crystal, space group, system, lab value, theory, result
Mn3(AsO4)2, P21/c, -, -, r2SCAN+U and HSE06, highest polar longitudinal frequency 884 cm-1
BaSr₃Ge₂, Pmc2₁, -, -, r2SCAN, highest polar longitudinal frequency 166 cm-1
BaAs₂F₈, C2/m, mobile electrons, -, HSE06 + SOC, Seebeck coefficient at 300 K (doping 1e+18 per cm³) -629 μV/K; Seebeck coefficient at 300 K (doping 1e+19 per cm³) -431 μV/K; Seebeck coefficient at 300 K (doping 1e+20 per cm³) -239 μV/K; Seebeck coefficient at 300 K (doping 1e+21 per cm³) -77 μV/K
Mo3S3Br, R-3, -, "band gap = 0 eV (PbMo6S8 type, a metal, no gap)", r2SCAN, theoretical band gap 0.00 eV
Pd4Se, P-421c, -, -, r2SCAN, plasma energy (a) 2.8 eV; plasma energy (c) 2.3 eV
B3 beryllium selenide, -, -, -, r2SCAN, vibrational free energy (50 K) 60 meV/atom; vibrational free energy (100 K) 59 meV/atom; vibrational free energy (200 K) 48 meV/atom; vibrational free energy (298 K) 30 meV/atom; vibrational free energy (600 K) -63 meV/atom; vibrational free energy (1000 K) -242 meV/atom
mercuric amidochloride, Pmma, -, -, r2SCAN and r2SCAN+rVV10, static permittivity 10.3
stannite copper cadmium germanium selenide, -, -, -, r2SCAN, specific heat at 300 K 0.306 J/(g K)
SrGa₄O₇, C2/c, 300 K, -, r2SCAN, cubic forces at classical thermal displacements percent of harmonic 17; four phonon percent of heat carrying phonons scattering 12; tunnelling percent of conductivity 9
BaPd(SeO3)2, C2/c, at 300 K, -, r2SCAN, median free path (heat carriers) 7.6 nm; median speed (heat carriers) 1.8 km/s; median lifetime (heat carriers) 4.1 ps
NaHoSe2, R-3m, at 300 K, -, r2SCAN+rVV10, lattice thermal conductivity 3.8 W/(m K); isotopically pure lattice thermal conductivity 3.9 W/(m K); lattice thermal conductivity in 100 nm grains 3.0 W/(m K); lattice thermal diffusivity 2.4 mm²/s; isochoric heat capacity 1.61 MJ/(m³ K); heat capacity weighted anharmonic linewidth percent of frequency 1.6
Zr₂Pd₂InBi, I4̄2d, free holes, -, HSE06 + SOC, Seebeck coefficient at 300 K (doping 1e+18 per cm³) 566 μV/K; Seebeck coefficient at 300 K (doping 1e+19 per cm³) 370 μV/K; Seebeck coefficient at 300 K (doping 1e+20 per cm³) 185 μV/K; Seebeck coefficient at 300 K (doping 1e+21 per cm³) 60 μV/K